Simulation summary

the gas-phase dissociation ScCl2(OSiMe3)⁻ → ScCl2 + OSiMe3⁻ / ωB97M-V//ωB97X-D3(BJ) (remark: not checked against measurements; unsure, as CCSD(T) disagrees) / dissociation energy at 0 K 4.28 eV
the gas-phase dissociation PdH(hfac)⁺ (rearranged) → Pd(hfac) + H⁺, hfac: hexafluoroacetylacetonato / ωB97M-V//ωB97X-D3(BJ) (remark: not checked against measurements) / dissociation energy at 0 K 8.14 eV
gas-phase dissociation Pt(OH)(acac)⁺ → Pt(acac) + OH⁺, acac: acetylacetonato / ωB97M-V//ωB97X-D3(BJ) (remark: not checked against measurements) / dissociation energy at 0 K 8.65 eV
gas-phase dissociation Pd(NH2)(acac)⁺ → Pd(NH2) + acac⁺ (rearranged), acac: acetylacetonato / ωB97M-V//ωB97X-D3(BJ) (remark: not checked against measurements) / dissociation energy at 0 K 3.50 eV
gas-phase TeH elimination from TeH(NiPr2)⁺ yielding rearranged NiPr2⁺ / ωB97M-V//ωB97X-D3(BJ) (remark: not checked against measurements; the ion is at best metastable) / dissociation energy at 0 K -0.97 eV
gas-phase dissociation MgCp(OtBu)⁺ → MgCp⁺ + OtBu / ωB97M-V//ωB97X-D3(BJ) (remark: not checked against measurements) / dissociation energy at 0 K 2.27 eV
gas-phase dissociation MnCp(CO)2(PF3)⁻ → Mn(CO)2(PF3) + Cp⁻ / ωB97M-V//ωB97X-D3(BJ) (remark: not checked against measurements; the double hybrid and the other functionals disagree) / dissociation energy at 0 K 3.31 eV
gas-phase dissociation Ti(tBu)(OMe)3⁻ → Ti(OMe)3 + tBu⁻ / ωB97M-V//ωB97X-D3(BJ) (remark: not checked against measurements) / dissociation energy at 0 K 2.55 eV